{"formula": "V3Hf2Ta3C8", "sg": "Pm", "case": "+3% biaxial strain in the (100) plane", "xc": "WC", "DOS within ~0.4 eV of EF [states/eV per atom]": 0.490}